Crystal & Space group & System & Method & Calculated smallest direct gap [eV] \\
\hline
ordered Sc0.5In0.5N & R-3m & (10-10) in-plane biaxial strain of +2% & LAK & 2.768 \\